Computed values

DFT (LDA) predicts that MgMn₂O₈ (P-3m1) has an electron effective mass of 2.96 m_e.

DFT (LDA) predicts that GaGeSe (R-3m) has a formation enthalpy of -0.37 eV per atom.

DFT (PBEsol) predicts that the (100) surface plane of VCr₈ (I4/mmm) (8.5 Å thin film) (remark: doubtful: a missing or small moment may come from starting with too little spin, or none) has a work function Φ of 4.37 eV.

DFT (PBEsol) gives the (11-20) surface plane of InAl₃N₂P₂ (P3m1) (8.8 Å thin film) an E_vac − E_CBM of 4.26 eV.

DFT (LDA) gives Ca2Ni4AlSi3 (C222) an electronic DOS in a window of about ±0.4 eV centered on the Fermi energy of 0.624 states/eV per atom.

DFT (PBEsol) gives Cl_C (site 1 of 2) in Zr₄NiC₃ (P6₃/mmc) (site fraction 1/18) a substitution energy of 0.13 eV.

DFT (r2SCAN) gives Al_Ni in Ti₃Ni (Imm2) (Al doping level: 20%) a unit-cell parameter a of 2.904 Å, a lattice parameter b of 8.975 Å, a unit-cell edge length c of 4.801 Å, a doped-site bond distance d_avg, averaged over the 6 nearest neighbours of 2.653 Å and a change in cell volume per atom of 1.699 %.

DFT (r2SCAN) gives the (100) surface of SrCuNiP2 (I-4m2) (6.0 Å film) (remark: doubtful) an electronic DOS in a window of about ±0.2 eV centered on the Fermi energy of 0.488 states/eV per atom.

hybrid DFT (HSE06) gives the (110) surface plane of ScNbRuRh (F-43m) (6.7 Å thin film) a work function Φ of 4.29 eV.

LAK predicts that the (0001) surface of Mg3Bi2 (R-3c) (14.3 Å film) (remark: doubtful: it includes the strain energy of another functional's geometry) has a specific surface energy of 0.33 J m-2.

DFT (r2SCAN) gives a neutral Br vacancy (5-fold site) in Rb2ZrBr6 (I4/m) (36-atom cell, from the pure elements) an energy of formation of 3.37 eV.

DFT (r2SCAN) predicts that Cu substituting for Pt in BaPtP2 (P2/m) (1 in 8) has a unit-cell parameter a of 4.628 Å, a lattice parameter b of 3.917 Å, a unit-cell edge length c of 5.235 Å, a doped-site bond distance d_avg, averaged over the 4 nearest neighbours of 2.364 Å and a change in cell volume per atom of 0.112 %.

r2SCAN+SOC predicts that V_B[0] in Zr₄BN₃ (Pm-3m) (32-atom supercell, referenced to the pure elements) has an energy of formation of 0.82 eV.

r2SCAN+SOC gives Cu_Ag in CaAg₂In₅ (Immm) (site fraction 1/6) (remark: doubtful: it includes the strain energy of another functional's geometry) a substitution energy of 0.08 eV.

DFT (r2SCAN) gives Ga₃AlSb₃As (Amm2) a mean separation ⟨d⟩ between arsenic and its 4 closest neighbors of 2.536 Å.

DFT (LDA) gives the (11-20) surface of CoO (P63mc) (8.6 Å film) (remark: not the ground state) a largest local spin magnetic moment μ_spin of 1.462 μ_B.